When MnLaSi3 (Fmm2, no. 42) is calculated with LDA, the average volume per atom is 16.8 Å3/atom.

We ran r²SCAN on monoclinic aluminium niobate (C2/m, no. 12) and found that its average volume per atom is 11.7 Å3/atom.

We ran GAM on TiLiTe2 (P-3m1, no. 164) and found that its average volume per atom is 25.3 Å3/atom.

When PdO2F (C2221) is calculated with vdW-DF-C09, the average volume per atom is 11.2 Å3/atom.

We ran r²SCAN on ZrNbCN (Pmm2, no. 25) and found that its average volume per atom is 11.6 Å3/atom.

When In6Ti (Fm-3m, no. 225) is calculated with r²SCAN, the average volume per atom is 24.2 Å3/atom.

We ran LDA on Hg3As2I2 (C2/m, no. 12) and found that its average volume per atom is 29.1 Å3/atom.

We ran PBEsol on NbGeP (P4/nmm, no. 129) and found that its average volume per atom is 15.6 Å3/atom.